Formula	Space group	Functional	Remark	CBM effective mass [mₑ]
Cu2SrTe2	I4/mmm	optPBE-vdW	-	0.23
InGaAlSb3	Cm	r2SCAN	-	0.04
Cd4HgS6Zn	P3m1	TASK	-	0.22
O8Rb2Se2Sr	R-3m	MS1	-	0.54
AlLuO6W	P312	r2SCAN	-	1.20
AgSScSe	Cm	PBEsol	-	0.40
Cs2KRbCa4Sb4	I4mm	PBEsol	doubtful	0.59
Cl6Na2PbSn	R3	LDA	-	1.01
Pb5S6Sr	C2/m	r2SCAN	doubtful	0.24
AgHSe	Aem2	LDA	-	0.25
AuGaS2	P42/m	PBEsol+D3(BJ)	doubtful: it relaxed to a cell whose proportions differ from the given one's by over 8%	0.73
Zn4AlGa3O10	Fmm2	TASK	-	0.29